{"compound": "the Σ41 (540)[001] symmetric tilt grain boundary in fcc Al", "method": "r²SCAN", "remark": "not checked against measurements", "separation energy per unit area with respect to the crystal's relaxed free surfaces [J/m2]": 1.78, "ideal work of cleavage of the bulk crystal on the GB planes [J/m2]": 2.25}
{"compound": "rock-salt TaC Σ17 (223)[1-10] symmetric tilt grain boundary", "method": "r²SCAN", "remark": "not checked against measurements", "separation energy per unit area with respect to the crystal's relaxed free surfaces [J/m2]": 5.21, "ideal work of cleavage of the bulk crystal on the GB planes [J/m2]": 7.46}
{"compound": "twin boundary parallel to (-312) in β-phase Ga2O3", "method": "r²SCAN", "remark": "not checked against measurements; a lower structure may exist", "separation energy per unit area with respect to the crystal's relaxed free surfaces [J/m2]": 1.87}
{"compound": "(21-33) twin boundary of hexagonal close-packed Zr", "method": "r²SCAN", "remark": "not checked against measurements; r2SCAN puts another bulk phase lower; may depend on the cell's size", "separation energy per unit area with respect to the crystal's relaxed free surfaces [J/m2]": 3.00}
{"compound": "Σ17 (223)[1-10] symmetric tilt grain boundary in diamond-structure germanium", "method": "r²SCAN", "remark": "not checked against measurements; a lower structure may exist; may depend on the cell's size", "separation energy per unit area with respect to the crystal's relaxed free surfaces [J/m2]": 1.91}
{"compound": "the Σ31 (651)[-111] symmetric tilt grain boundary in rock-salt TiN", "method": "r²SCAN", "remark": "not checked against measurements", "separation energy per unit area with respect to the crystal's relaxed free surfaces [J/m2]": 3.63, "ideal work of cleavage of the bulk crystal on the GB planes [J/m2]": 5.87}
{"compound": "(433) twin grain boundary of β-Sn", "method": "r²SCAN", "remark": "not checked against measurements; r2SCAN puts another bulk phase lower; a lower structure may exist; may depend on the cell's size; the boundary is a wide layer", "separation energy per unit area with respect to the crystal's relaxed free surfaces [J/m2]": 0.76}
{"compound": "Σ5 (310)[001] symmetric tilt grain boundary in rutile TiO2", "method": "r²SCAN", "remark": "not checked against measurements; may depend on the cell's size", "separation energy per unit area with respect to the crystal's relaxed free surfaces [J/m2]": 1.59}